Calculations on Zn2MnSnO6 (No. 166) with r2SCAN+U+rVV10 (remark: the magnetic order is undecided) yield a maximum on-site magnetic moment of 3.33 μB, a saturation magnetisation μ_0M_s of 0.34 T, an absolute spin polarisation at the Fermi level of 58 % and an E(lowest non-FM order) − E(FM) of 2 meV per magnetic atom.

With r2SCAN+U+rVV10, we obtain for YNiO(PO4) (No. 2) an average volume per atom of 12 Å^3/atom.

With r2SCAN+U+rVV10, we obtain for MoSeF9 (No. 173) a heat of formation of -2.2 eV per atom.

Calculations on CuIn3Si2 (No. 29) with r2SCAN meta-GGA yield a net magnetization of 0.0 μB per atom.

Calculations on Ti2FeCoSi (No. 160) with r2SCAN meta-GGA yield an average volume per atom of 13 Å^3/atom.

With r2SCAN meta-GGA, we obtain for La4Mo6O19 (I23) a volumetric mass density of 6.44 g/cc, a formation energy with respect to competing phases of 8 meV/atom, a cohesive energy of 6.31 eV per atom and a density of states at the Fermi energy of 0.09 per eV per atom.

With r2SCAN meta-GGA, we obtain for Sr4CuO5 (No. 166) (remark: the magnetic order is undecided) a maximum on-site magnetic moment of 0.50 μB, a saturation magnetisation μ_0M_s of 0.00 T and an E(lowest non-FM order) − E(FM) of 0.0 meV per magnetic atom.

With r2SCAN meta-GGA, we obtain for Al3Si (No. 11) a heat of formation of 0.1 eV per atom.

With r2SCAN meta-GGA, we obtain for Ta2Nb2C3 (No. 12) a volumetric mass density of 11.11 g/cc, a formation energy with respect to competing phases of 9 meV/atom, a cohesive energy of 8.04 eV per atom and a density of states at the Fermi energy of 0.36 per eV per atom.

With r2SCAN meta-GGA, we obtain for NaLaMgWO6 (P21) a volumetric mass density of 6.44 g/cc and a cohesive energy of 6.09 eV per atom.

With r2SCAN+rVV10, we obtain for the (100) face of Ga4Bi3As (No. 215) an E_surf of 0.6 J/m2.

With r2SCAN+rVV10, we obtain for ScPtAs (No. 62) an average volume per atom of 17 Å^3/atom.

Calculations on the (10-2) face of Be23Si5N22 (No. 6) with r2SCAN meta-GGA (remark: may be polar) yield an E_surf of 2.3 J/m2.

With r2SCAN meta-GGA, we obtain for Sc8N5 (No. 166) a net magnetization of 0.0 μB per atom.

Calculations on SnS3 (No. 1) with r2SCAN+rVV10 yield an average volume per atom of 25 Å^3/atom.

Calculations on BiAl3Te6 (No. 163) with the learned potential PET-MAD, at its own relaxed structure and not DFT's yield an equilibrium volume predicted by a machine-learned interatomic potential of 45.23 Å^3/atom, a MLFF-predicted E_form after MLFF relaxation of -0.503 eV per atom and an energy relative to competing phases from a machine-learning potential at its own optimized geometries of 3 meV/atom.